First-principles data

| compound | symmetry | case | method | remark | result |
|---|---|---|---|---|---|
| TiVWGe6 | P2 | -2.4% uniaxial strain along [010] | MACE-MPA-0 (machine-learned potential) | - | energy relative to the unstrained structure 8.298 meV/atom; uniaxial stress (tension positive) -7.253 GPa |
| bromargyrite (silver bromide) | - | biaxially strained by +1% in the (111) plane, cell otherwise fixed | PET-MAD-S 1.6+D3(BJ) (machine-learned potential) | - | energy relative to the unstrained structure 1.500 meV/atom; half-trace of the in-plane stress tensor (compression negative) 0.953 GPa |
| NbNaN2 | #166 | biaxially strained by +3% in the (0001) plane, cell otherwise fixed | r2SCAN meta-GGA | - | energy relative to the unstrained structure 31.57 meV/atom; half-trace of the in-plane stress tensor (compression negative) 13.54 GPa |
| HgCd2S3 | #119 | (001) in-plane biaxial strain of +1% | r2SCAN meta-GGA | - | energy relative to the unstrained structure 0.601 meV/atom; half-trace of the in-plane stress tensor (compression negative) 0.423 GPa |
| ordered W0.5Mo0.5SSe | #156 | (0001) in-plane biaxial strain of +1.5% | PET-MAD-S 1.6+D3(BJ) (machine-learned potential) | - | energy relative to the unstrained structure 6.437 meV/atom; half-trace of the in-plane stress tensor (compression negative) 3.507 GPa |
| cubic BaTiO3 | Pm-3m | -1% biaxial strain in the (001) plane | rigid-ion Morse (force field) | - | energy relative to the unstrained structure 1.723 meV/atom; half-trace of the in-plane stress tensor (compression negative) -2.183 GPa |
| ordered W0.75Mo0.25O3 | #25 | biaxially strained by -4.5% in the (001) plane, cell otherwise fixed | DFT (PBEsol) | doubtful | energy relative to the unstrained structure 97.89 meV/atom |
| rutile SnO2 | P42/mnm | +2% biaxial strain in the (001) plane | rigid-ion Morse (force field) | - | energy relative to the unstrained structure 11.71 meV/atom; half-trace of the in-plane stress tensor (compression negative) 7.599 GPa |
| NbVC | P3m1 | +4.5% biaxial strain in the (11-20) plane | MACE-MPA-0 (machine-learned potential) | - | energy relative to the unstrained structure 57.49 meV/atom; half-trace of the in-plane stress tensor (compression negative) 15.19 GPa |
| ordered Cd0.5Zn0.5WO4 | #3 | uniaxial strain ε = +2.4% along [100] | PET-MAD-S 1.6 (machine-learned potential) | - | energy relative to the unstrained structure 2.787 meV/atom; uniaxial stress (tension positive) 3.252 GPa |
| SnHfS4 | #65 | (001) in-plane biaxial strain of -0.8% | MACE-MPA-0 (machine-learned potential) | - | energy relative to the unstrained structure 0.904 meV/atom; half-trace of the in-plane stress tensor (compression negative) -0.791 GPa |
| GeSiO4 | Cmmm | -1.5% uniaxial strain along [100] | rigid-ion Morse (force field) | - | energy relative to the unstrained structure 2.251 meV/atom; uniaxial stress (tension positive) -5.525 GPa |
| W2MoO9 | Cmmm | +1.5% uniaxial strain along [001], other dimensions held | DFT (PBEsol) | - | energy relative to the unstrained structure 5.425 meV/atom; uniaxial stress (tension positive) 7.947 GPa |
| trimolybdenum phosphide (Mo3P) | #121 | uniaxial strain ε = +0.8% along [100] | MACE-MPA-0 (machine-learned potential) | - | energy relative to the unstrained structure 0.400 meV/atom; uniaxial stress (tension positive) 1.113 GPa |
| sinoite (disilicon dinitride oxide) | - | (010) in-plane biaxial strain of -3% | DFT (PBEsol) | - | energy relative to the unstrained structure 21.03 meV/atom; half-trace of the in-plane stress tensor (compression negative) -9.380 GPa |
| SnGe3O8 | Immm | +1.6% uniaxial strain along [010] | rigid-ion Morse (force field) | - | energy relative to the unstrained structure 3.069 meV/atom; uniaxial stress (tension positive) 6.024 GPa |
| CuNaSe | #129 | uniaxial strain ε = +2.4% along [110] | PBEsol+D3(BJ) | - | energy relative to the unstrained structure 1.682 meV/atom; uniaxial stress (tension positive) 1.316 GPa |
| BaSrTiSnO6 | F-43m | -4.5% biaxial strain in the (001) plane | rigid-ion Morse (force field) | - | energy relative to the unstrained structure 50.88 meV/atom; half-trace of the in-plane stress tensor (compression negative) -15.07 GPa |
| NbTaMo2 | Fm-3m | -3% biaxial strain in the (001) plane | SevenNet-0 (machine-learned potential) | - | energy relative to the unstrained structure 19.94 meV/atom; half-trace of the in-plane stress tensor (compression negative) -6.123 GPa |
| CdF2 | - | sheet, +0.8% uniaxial strain along a shortest lattice vector | RPBE | - | energy relative to the unstrained structure 0.273 meV/atom; uniaxial stress as force per unit width (positive for tension) 0.297 N/m |
| zinc-blende GaN | F-43m | +2% biaxial strain in the (001) plane | GFN1-xTB (tight binding) | - | energy relative to the unstrained structure 4.695 meV/atom; half-trace of the in-plane stress tensor (compression negative) 2.861 GPa |
| V6FeAu | Pm-3 | +1.2% shear strain between [110] and [001] | MACE-MPA-0 (machine-learned potential) | - | energy relative to the unstrained structure 0.342 meV/atom; stress in shear 0.680 GPa |
| In4CuAg | #97 | under uniaxial strain of +3% in the [001] direction, other dimensions fixed | r2SCAN meta-GGA | doubtful | energy relative to the unstrained structure 4.389 meV/atom |
| ordered AlSb0.5As0.5 | #160 | (0001) in-plane biaxial strain of -0.8% | MS2 | doubtful: it includes the strain energy of another functional's geometry | energy relative to the unstrained structure -2.260 meV/atom |